## Hg₂GeSe₄ (I-4), free holes
r2SCAN+SOC results
remark: The undoped crystal's own electrons and holes change the coefficient by 10 μV/K or more up to 10¹⁹ per cm³ at 900 K, and the second set's often at heavier doping and lower temperature too. Those values hang on the gap, and on giving electrons and holes the same relaxation time. r2SCAN usually makes a gap too narrow. HSE06 gives these bands a gap of 1.14 eV
(S²σ/τ)_max at T = 300 K subject to abs(S) ≥ 100 μV/K: 7.4 ×10¹⁰ W/(m K² s)

## YBS₃ (P2₁/c), n-type carriers
HSE06+SOC results
maximum PF/τ at 300 K: 11 ×10¹⁰ W/(m K² s)
maximum PF/τ at 600 K: 23 ×10¹⁰ W/(m K² s)
maximum PF/τ at 900 K: 28 ×10¹⁰ W/(m K² s)

## stillwellite-type calcium borophosphate, free holes
HSE06+SOC results
maximum PF/τ at 300 K: 20 ×10¹⁰ W/(m K² s)
maximum PF/τ at 600 K: 32 ×10¹⁰ W/(m K² s)
maximum PF/τ at 900 K: 38 ×10¹⁰ W/(m K² s)

## BaMoO4 (P21/m), holes
r2SCAN+SOC results
maximum PF/τ at 300 K: 19 ×10¹⁰ W/(m K² s)
maximum PF/τ at 600 K: 31 ×10¹⁰ W/(m K² s)
maximum PF/τ at 900 K: 35 ×10¹⁰ W/(m K² s)